Calculated properties

A 2D form of TlNbOBr4 [C2, no. 5] (1L) was studied in HSEsol, where its electron effective mass equals 0.57 mₑ.